| Formula | Space group | Theory | Refractive index (589 nm, nearly ⊥ ab plane) | n (E ∥ b, λ = 589 nm) | Index of refraction at 5° to the a-axis for a wavelength of 589 nm |
|---|---|---|---|---|---|
| Ga₂ZrBr₄Cl₂ | #12 | r2SCAN+rVV10 shifted to the HSE06 gap | 2.19 | 2.22 | 2.33 |